Ga2Hg5Si2Te11 [P1, no. 1]
functional: r2SCAN
average volume per atom: 34.3 Å3/atom